DFT results

* bare monoclinic ZrO2(001): r²SCAN+rVV10 (remark: the surface is metastable, as it has a lower form; a thin slab's edges, which may be those of its other face) E_VBM − E_vac -7.34 eV, CBM vs. vacuum -3.36 eV
* free-standing monolayer WS2 (2H) under 2% biaxial tension: r²SCAN+rVV10 (remark: such values missed their lab check) E_VBM vs. vacuum -5.82 eV
* Si0.5Ge0.5(100)-(2×1), with one H on each dimer atom: HSE06//r²SCAN+rVV10 (remark: one random arrangement of the alloy; a thin slab's edges, which may be those of its other face) E_VBM − E_vac -5.22 eV, CBM vs. vacuum -3.40 eV
* bare α-Al2O3(1-102): r²SCAN+rVV10 (remark: a thin slab's edges, which may be those of its other face) E_VBM − E_vac -6.55 eV, CBM vs. vacuum -1.76 eV